Calculated properties

the second transition state in the aqueous cleavage of the Zr-N bond of ZrF3-NHZr(OH)3 (a cluster model of the oxidised surface of a nitride of Zr) by HCl (3 further explicit waters, etchant at 1 mol/L, its parts already together, a path on which the metal first binds the new group; at this point: Zr-N breaks) was studied in ωB97M-V/SMD//B3LYP-D4, where its WBI(Zr–N_leaving) equals 0.05, its IAO charge on the central Zr atom equals 1.82 e and its IAO charge on the leaving N equals -0.95 e.